Simulation summary

1. slab model of the orthorhombic Pca21 ZrO₂ (010) surface (free-standing, 6 cation layers), polar axis c, with 1 × (O replaced by 2 Cl) on each face per 27 Å² cell: r²SCAN+rVV10 (remark: not checked against measurements) spacing between cation layers 1 and 2 (counted from the surface, mean of both faces) 2.343 Å, spacing between cation layers 2 and 3 (counted from the surface, mean of both faces) 2.709 Å, spacing between cation layers 3 and 4 (counted from the surface, mean of both faces) 2.351 Å
2. slab model of the orthorhombic Pca21 Hf₀.₅Zr₀.₅O₂ (111) surface (free-standing, 8 cation layers), polar axis c, Hf and Zr in alternate planes, with 4 × (O replaced by 2 F) on each face per 45 Å² cell: r²SCAN+rVV10 (remark: not checked against measurements) spacing between cation layers 1 and 2 (counted from the polarization's positive face) 3.154 Å, spacing between cation layers 2 and 3 (counted from the polarization's positive face) 2.953 Å, spacing between cation layers 3 and 4 (counted from the polarization's positive face) 2.962 Å, spacing between cation layers 4 and 5 (counted from the polarization's positive face) 2.964 Å, spacing between cation layers 5 and 6 (counted from the polarization's positive face) 2.968 Å, spacing between cation layers 6 and 7 (counted from the polarization's positive face) 2.984 Å
3. vacuum-separated HfO₂ (001) slab containing 6 cation planes and constructed from the antipolar orthorhombic structure (space group Pbca), indexed on a 10.0 × 5.2 × 5.0 Å cell, bare: r²SCAN+rVV10 (remark: not checked against measurements) spacing between cation layers 1 and 2 (counted from the surface, mean of both faces) 2.273 Å, spacing between cation layers 2 and 3 (counted from the surface, mean of both faces) 2.570 Å, spacing between cation layers 3 and 4 (counted from the surface, mean of both faces) 2.517 Å